First-principles data

| Crystal | Symmetry | Case | Theory | Remark | Result |
|---|---|---|---|---|---|
| intermetallic MgPt4Pd4 | I4/mmm, No. 139 | - | PBEsol | - | length of lattice vector a 8.327 Å; unit cell dimension c 3.841 Å; density 15.34 g/cm3; mean nearest-neighbour (NN) spacing 2.742 Å; Pd–neighbour distance averaged over the 12 closest atoms 2.755 Å |
| stannite Cu2ZnSiTe4 | I-42m, No. 121 | Re-on-Cu substitution, sublattice concentration 1/10 | r2SCAN | - | length of lattice vector a 6.005 Å; unit cell dimension c 11.91 Å; doped-site bond distance d_avg, averaged over the 4 nearest neighbours 2.565 Å; volume change per atom 1.038 % |
| La6SnP2Se3 | P-1, No. 2 | Te-on-Se substitution (site 1 of 2), sublattice concentration 1/9 | r2SCAN | - | length of lattice vector a 4.391 Å; b-axis lattice constant 8.801 Å; unit cell dimension c 9.823 Å; doped-site bond distance d_avg, averaged over the 6 nearest neighbours 3.190 Å; volume change per atom 1.164 % |
| PtPd3P | C2/m | Ag substituting for Pt, 1 in 6 | r2SCAN | - | length of lattice vector a 7.915 Å; b-axis lattice constant 7.784 Å; unit cell dimension c 5.312 Å; doped-site bond distance d_avg, averaged over the 2 nearest neighbours 2.613 Å; volume change per atom 0.568 % |
| Sr6NbO8 (strontium niobium oxide) | I4/mmm, No. 139 | Cl-on-O substitution (6-fold site), sublattice concentration 1/16 | r2SCAN | - | length of lattice vector a 7.240 Å; unit cell dimension c 10.24 Å; doped-site bond distance d_avg, averaged over the 6 nearest neighbours 2.725 Å; volume change per atom 3.856 % |
| Cd5Zn3Se2Te6 | R3m, No. 160 | - | r2SCAN | - | length of lattice vector a 4.433 Å; unit cell dimension c 87.82 Å |
| Cd3Hg2Se2Te3 | Cm | V substituting for Cd (next to 4 Te), 1 in 9 | r2SCAN | - | length of lattice vector a 14.95 Å; b-axis lattice constant 4.519 Å; unit cell dimension c 11.09 Å; doped-site bond distance d_avg, averaged over the 4 nearest neighbours 2.705 Å; volume change per atom -0.598 % |
| Sr6Sn2O (strontium tin oxide) | P-3m1, No. 164 | - | PBEsol | - | length of lattice vector a 7.300 Å; unit cell dimension c 6.021 Å; density 4.656 g/cm3; mean nearest-neighbour (NN) spacing 2.787 Å; average nearest-neighbor distance for strontium atoms 2.548 Å |
| Ba2ScBiO6 | Fm-3m | - | r2SCAN | - | length of lattice vector a 8.383 Å |
| intermetallic TiFe4In | F-43m, No. 216 | Ta-on-Ti substitution, sublattice concentration 1/4 | r2SCAN | doubtful | length of lattice vector a 6.913 Å; doped-site bond distance d_avg, averaged over the 16 nearest neighbours 2.897 Å; volume change per atom 0.019 % |
| HfTiS2Se2 | P3m1 | N substituting for S (site 2 of 4), 1 in 12 | r²SCAN+D3(BJ) | - | length of lattice vector a 3.560 Å; unit cell dimension c 23.89 Å; doped-site bond distance d_avg, averaged over the 3 nearest neighbours 2.030 Å; volume change per atom -1.437 % |
| Rb2ScAgF6 (rubidium scandium silver fluoride) | R-3, No. 148 | Ti-on-Sc substitution, sublattice concentration 1/4 | r2SCAN | - | length of lattice vector a 6.259 Å; unit cell dimension c 14.98 Å; doped-site bond distance d_avg, averaged over the 6 nearest neighbours 1.975 Å; volume change per atom -0.729 % |